Crystal & Symmetry & Case & Theory & Result \\
\hline
cubic Y$_{2}$O$_{3}$ & - & Ca$_\text{Y}$–N$_\text{O}$ complex, q = +1, S = 1/2, 6-fold coordinated Y site with a mean O–Y distance of 2.28 Å, approximate C1 symmetry & DFT-HSE06 & sum of Ca atomic spin populations 0.02 electrons; sum of N atomic spin populations 0.71 electrons; sum of O atomic spin populations 0.25 electrons; sum of Y atomic spin populations 0.02 electrons \\
wurtzite GaN & P63mc & Ca on Ga's site next to Sc on Ga's site, charge +1, spin 1, about Cs symmetry & DFT-HSE06 & sum of Ca atomic spin populations 0.09 electrons; sum of Ga atomic spin populations -0.05 electrons; sum of N atomic spin populations 1.96 electrons; sum of Sc atomic spin populations 0.00 electrons \\